Computed values

The reaction MoCl4* + H2 → MoHCl3* + HCl on hydroxylated monoclinic ZrO2(-111), with 4.5 bridging OH per nm², carrying the product of MoCl5 → MoCl4* + Cl* (1.33 nm² cell) was studied in r2SCAN+rVV10 (remark: an unconfirmed saddle; the precursor's own reaction is doubtful; the reference surface relaxed to a lower form), where its Bader charge of the reacting Zr atom at the transition state equals 2.66 e, its Bader charge of the reacting Mo atom at the transition state equals 2.20 e and its Bader charge of the reacting Cl atom at the transition state equals -0.56 e.

Within r2SCAN+rVV10, the reaction ZrCl4 → ZrCl3* + Cl* at a full inhibitor layer of (dimethylamino)trimethylsilane (bound by SiMe3(NMe2) → SiC5H14N* + ½ H2; 2.0 per nm²) on bare (110) face of tungsten (A = 1.48 nm² per cell) (remark: an unconfirmed saddle; the inhibitors move aside, over an unknown barrier) is found to have a Bader charge of the reacting Zr atom at the transition state of 1.73 e and a Bader charge of the reacting Cl atom at the transition state of -0.69 e.

Within r2SCAN+rVV10, the ligand transfer F* + Si(CH3)4 → CH3* + SiF(CH3)3, which hands CH3 to a top Zr atom (originally bonded to 6 F) on β-ZrF4(-111) (1.80 nm² cell) is found to have a Bader charge of the reacting Zr atom at the transition state of 2.81 e, a Bader charge of the reacting F atom at the transition state of -0.80 e, a Bader charge of the reacting Si atom at the transition state of 2.90 e and a Bader charge of the reacting C atom at the transition state of -0.60 e.

Within r2SCAN+rVV10, the etch step (*N)ZrF3 + HF(g) → *NH + ZrF4(g) (HF breaking the last Zr-N back bond; once the site has reacted with 2 HF; Zr in place of the reacting Si atom; the site also has a dative bond to *NH2) on β-Si₃N₄(0001) surface with 6.0 NH₂ groups and 6.0 NH groups per nm² (simulation cell of 1.50 nm²) (remark: charges from the smooth valence density) is found to have a Bader charge of the reacting Zr atom at the transition state of 2.70 e, a Bader charge of the reacting F atom at the transition state of -0.78 e and a Bader charge of the reacting H atom at the transition state of 0.61 e.

Within r2SCAN+rVV10, the etch step (*O)2ZrF2 + H2O(g) → (*O)ZrF2(OH)···*OH (H2O adding across the Zr-O back bond; once the site has reacted with 1 HF; Zr in place of the reacting Si atom; the site also has a dative bond to *OH) on low-cristobalite SiO₂(101) carrying 4.9 single silanol (≡Si–OH) sites per nm² (simulation cell of 1.63 nm²) (remark: charges from the smooth valence density) is found to have a Bader charge of the reacting Zr atom at the transition state of 2.77 e and a Bader charge of the reacting H atom at the transition state of 0.66 e.